Compound & Space group & Theory & Result & observed \\
\hline
NaN$_{2}$HO$_{6}$ & C2/c & r²SCAN shifted to the HSE06 gap & refractive index at 589 nm (at 23° from c) 1.42; refractive index at 589 nm (along b) 1.63; refractive index at 589 nm (at 16° from a) 1.76 & - \\
Ca$_{5}$Bi$_{3}$O & I4/mcm & r²SCAN+rVV10 & interband ε2 (0.5 eV) 5.8; interband ε2 (0.75 eV) 1.1; interband ε2 (1 eV) 1.6; interband ε2 (1.25 eV) 2.5; interband ε2 (1.5 eV) 3.4; interband ε2 (2 eV) 5.8 & - \\
Ru$_{2}$Sb$_{3}$Te & Pm & DFT-r2SCAN & electrons per atom (filled shells, Te 5s) 1.8; band centre from the Fermi level (filled shells, Te 5s) -12.31 eV; electrons per atom (filled shells, Te 5p) 4.0; band centre from the Fermi level (filled shells, Te 5p) -4.17 eV & - \\
full-Heusler Co$_{2}$VSi & - & DFT-r2SCAN & plasma frequency 3.53 eV; rms Fermi velocity 2.83 ×10⁵ m/s; resistivity times mean free path 12.0 ×10⁻¹⁶ Ω m²; spin polarisation of current 100 % & - \\
TlInSn2Cl8 & P-1 & r²SCAN+rVV10 & nearest neighbours (In–Cl) 2.48 Å; nearest neighbours (Sn–Cl) 2.57 Å; nearest neighbours (Tl–Cl) 3.13 Å & - \\
Ba$_{2}$CuAsO & P2$_{1}$/m & r²SCAN+rVV10 & energy above hull 62 meV/atom; cohesive energy 4.52 eV/atom; density 5.89 g/cm³ & - \\
GdNHBr & P63mc & r²SCAN+rVV10 & electrons per atom (filled shells, Gd 5d) 1.4; band centre from the valence band top (filled shells, Gd 5d) -1.93 eV; electrons per atom (filled shells, Gd 4f) 7.1; band centre from the valence band top (filled shells, Gd 4f) -3.11 eV; electrons per atom (filled shells, N 2p) 4.2; band centre from the valence band top (filled shells, N 2p) -1.51 eV & - \\
CsNa2TeCl & Cmcm & r²SCAN+rVV10 & field gradient Vzz (Cs) -5.87 ×10²¹ V/m²; field gradient's asymmetry (Cs) 0.27; quadrupole coupling size (Cs) 0.487 MHz; highest NQR line (Cs) 0.103 MHz; field gradient Vzz (Na) -0.12 ×10²¹ V/m²; field gradient's asymmetry (Na) 0.54 & - \\
C14 TaCr$_{2}$ & - & DFT-r2SCAN & shear modulus 87.7 GPa; Young's modulus 237 GPa; Poisson ratio 0.35; density 11.5 g/cm³; hydrostatic bulk modulus 260 GPa; universal anisotropy index 0.12 & density 11.2 g/cm³ (C14) \\
K$_{2}$CdHBr$_{5}$ & Cmc2$_{1}$ & r²SCAN+rVV10 & electron density of states mass 0.40 m_e; effective density of conduction states at 300 K 6.4e+18 per cm³; distance to the next conduction band 0.50 eV; hole mass 3.0 m_e; hole density of states mass 4.4 m_e; effective density of valence states at 300 K 2.3e+20 per cm³ & - \\
Fe$_{6}$Ge$_{2}$P & P$\bar{6}$2m & DFT-r2SCAN & log moment slope with log volume 0.99; hydrostatic bulk modulus 162 GPa & - \\
ZnFe$_{2}$V$_{3}$O$_{11}$ & P$\bar{1}$ & r²SCAN+U & electron density of states mass 17 m_e; effective density of conduction states at 300 K 1.8e+21 per cm³; distance to the next conduction band of its spin 0.10 eV; hole mass 21 m_e; hole density of states mass 13 m_e; effective density of valence states at 300 K 1.2e+21 per cm³ & - \\